Calculated properties

Within r²SCAN+U, the (110) Y2Ni2O7 surface (Fd-3m) (treated as non-magnetic) (remark: may be polar) is found to have an E_surf of 1.53 J m-2.
The (10-1) surface of CdZnSbAs (P21/c) was studied in DFT (r2SCAN) (remark: perhaps lowered by a distortion), where its E_surf equals 0.45 J m-2.
Within DFT (r2SCAN), the (100) surface of SrLa2O4 (Fd-3m) (remark: may be polar) is found to have an E_surf of 1.12 J m-2.
the (0001) TaS surface (P-6m2) was studied in DFT (r2SCAN), where its E_surf equals 0.59 J m-2.
the (011) Cs3BiTe3 surface (Pnma) was studied in r²SCAN+rVV10, where its E_surf equals 0.21 J m-2.
Within DFT (r2SCAN), the (110) MnAu3 surface (Pm-3m) is found to have an E_surf of 1.09 J m-2.
the (100) Mg2PtHg surface (Fm-3m) was studied in DFT (r2SCAN), where its E_surf equals 0.81 J m-2.
Within DFT (r2SCAN), the (100) Tl2Ta3NbO11 surface (C2/c) is found to have an E_surf of 0.79 J m-2.
The (110) surface of Cd2TeS (P-4m2) was studied in DFT (r2SCAN), where its E_surf equals 0.38 J m-2.
Within r²SCAN+rVV10, the (102) surface of Cs4Ba3Bi(CO3)4SeF3 (Pmm2) is found to have an E_surf of 0.43 J m-2.
the (110) La2ZrSe5 surface (Pnma) was studied in r²SCAN+rVV10, where its E_surf equals 0.80 J m-2.
the (01-12) YScO2S surface (P3m1) was studied in DFT (r2SCAN), where its E_surf equals 1.08 J m-2.
the (0001) BiSb3As6 surface (R3m) was studied in r²SCAN+rVV10, where its E_surf equals 0.30 J m-2.
The (110) surface of HgBeTe2 (I-42d) was studied in r²SCAN+rVV10, where its E_surf equals 0.39 J m-2.
the (11-23) BePtO3 surface (R-3c) was studied in DFT (r2SCAN), where its E_surf equals 1.69 J m-2.
Within r²SCAN+rVV10, the (11-23) surface of Ba7Bi8O24 (R32) is found to have an E_surf of 0.90 J m-2.